Calculated properties

An H atom (of a hydroxyl; nearest O at 0.973 and 1.98 Å; its O has Ga at 1.91 Å (which has 4 O), In at 2.24 Å (5 O), Zn at 2.33 Å (5 O)) at interstitial H (charge -1; as a hydroxyl; nearest metals Ga at 2.5 Å, Zn at 2.6 Å, Ga at 2.6 Å, In at 2.8 Å and Ga at 3.0 Å) in amorphous InGaZnO4 quenched at 270 K/ps was studied in LAK on r²SCAN geometries (remark: such values missed their lab check, which had only other elements; a learned potential made the glass; metals trap two of the electrons, and in HSE06 such forms are almost never as stable as charge +1; includes a lasting rearrangement of the glass), where its C_Q(²H) equals 0.266 MHz and its electric field gradient asymmetry parameter equals 0.04.